Formula	Space group	Case	Functional	Remark	Result
CaRh2Ge2	No. 139	(100)-oriented surface, 6.2 Å thick layer	PBEsol+DMFT	-	calculated bandgap 0.00 eV
Ba2Bi	I4/mmm	neutral Bi vacancy, 30-atom cell	HSE06	-	D(E) averaged from about 0.4 eV below to about 0.4 eV above EF 0.592 states/eV per atom
Zr3CuAl3Ge2	No. 189	neutral aluminum-on-germanium antisite, simulation box of 27 atoms	HSE06	-	D(E) averaged from about 0.4 eV below to about 0.4 eV above EF 0.270 states/eV per atom
Ti4MnRh3	No. 123	-	PET-OMat-S (machine-learned potential)	-	V/N 14.5 A^3/atom
ordered InTe0.5Se0.25S0.25	No. 160	substitutional tin on the indium site (site 1 of 4), 1-in-16 replacement	r²SCAN+D3(BJ)	-	calculated maximum gap around the Fermi energy 0.322 eV; calculated energy gap between occupied and unoccupied states 0.000 eV
ordered MgBr0.5I1.5	No. 6	free-standing 2D crystal, 1-layer	rVV10	-	E_vac − E_VBM 6.42 eV
In3AsS3	No. 8	(010)-oriented surface, 10.1 Å thick layer	LDA	-	electron affinity χ 4.89 eV
RbIn4	No. 139	neutral indium vacancy (5-fold site), simulation box of 25 atoms	HSE06	-	D(E) averaged from about 0.4 eV below to about 0.4 eV above EF 0.354 states/eV per atom
FeSi-type PtAl	-	-	r²SCAN	-	V/N 14.5 A^3/atom
Nb2Pt3	C2/m	Fe substituting for Pt (next to 8 Nb and 4 Pt), 1 in 21	r²SCAN+rVV10	-	D(E) averaged from about 0.4 eV below to about 0.4 eV above EF 0.636 states/eV per atom
CaMnC2O6	R-3	Fe substituting for Mn, 1 in 4	BEEF-vdW	-	calculated maximum gap around the Fermi energy 1.105 eV; calculated energy gap between occupied and unoccupied states 0.000 eV
Ba2SrMnS4O2	No. 139	-	vdW-DF	-	magnetization M 0.12 μ_B/atom
BeZnS2	-	(11-20) film, about 7 Å thick ({110} on the underlying cubic axes), with Se for the outermost S	HSE03	-	E_vac − E_VBM 6.72 eV
β-NaFeO2-type MgSnN2	-	-	r²SCAN	-	V/N 13.9 A^3/atom
TaMo3	Fm-3m	(110) surface, 6.7 Å film	r²SCAN	-	specific surface energy 3.14 J m⁻²
NbAu2Ag	No. 160	(11-20)-oriented surface, 5.8 Å thick layer	r²SCAN	-	D(E) averaged from about 0.2 eV below to about 0.2 eV above EF 0.770 states/eV per atom
CaLaFe2O6	No. 31	substitutional scandium on the lanthanum site, 1-in-4 replacement	r²SCAN	-	substitution energy 1.24 eV
ZrNbAlC	No. 186	substitutional gallium on the aluminum site, 1-in-8 replacement	r²SCAN	-	substitution energy -0.15 eV
L12 CoPt3	-	(111)-oriented surface, 4.4 Å thick layer	PBEsol	-	vacuum work function 5.59 eV
CoPt2Ni	No. 25	(110)-oriented surface, 6.5 Å thick layer	r²SCAN	-	specific surface energy 1.75 J m⁻²
Au3Ag4	No. 71	(010)-oriented surface, 10.2 Å thick layer	HSE12s	-	vacuum work function 4.37 eV
HfTiGaC	P-3m1	Ge substituting for C (next to 6 Ti), 1 in 8	HSE06	-	D(E) averaged from about 0.4 eV below to about 0.4 eV above EF 0.288 states/eV per atom
NiSe2	-	substitutional bromine on the selenium site in a sheet, Br doping level: 2.08%	PBEsol	doubtful: the cells may differ in a second way, such as a distortion that only some of them made, so their differences needn't come from the stated change	z_max − z_min of the atomic positions 3.299 Å; average bond length at the dopant site (3 nearest neighbors) 2.726 Å; per-atom area change ΔA/A0 -1.129 %
Au3SnSb2	I4/mmm	(100) surface, 8.0 Å film	HISS	-	calculated bandgap 0.00 eV
HfTi2C2N	No. 107	-	r²SCAN	-	unit-cell edge length a 3.136 Å; cell length c 13.15 Å
ordered W0.25Mo0.75Se2	No. 44	neutral selenium vacancy (site 2 of 4), simulation box of 24 atoms	BEEF-vdW	-	calculated maximum gap around the Fermi energy 0.225 eV; calculated energy gap between occupied and unoccupied states 0.225 eV
Ca2RuNiGe2	No. 115	substitutional cobalt on the ruthenium site, 1-in-4 replacement	PBEsol	-	substitution energy 0.16 eV
CaCu4Zn2	No. 139	(101)-oriented surface, 11.7 Å thick layer	HSE12s	doubtful: it includes the strain energy of another functional's geometry	specific surface energy 1.14 J m⁻²
ordered Cd0.25Zn0.75Se	No. 38	substitutional antimony on the selenium site (next to 2 Cd and 2 Zn), 1-in-16 replacement	PBEsol	-	substitution energy 2.49 eV
Ta4IrCo	No. 124	(101)-oriented surface, 7.8 Å thick layer	r²SCAN	-	D(E) averaged from about 0.2 eV below to about 0.2 eV above EF 0.924 states/eV per atom
Ba3Cu4Sb4	C2/m	-	PBEsol	-	compression modulus 55 GPa
Li2GeF6	P42/mnm	(100) surface, 9.2 Å film	r²SCAN	-	electron affinity χ 4.28 eV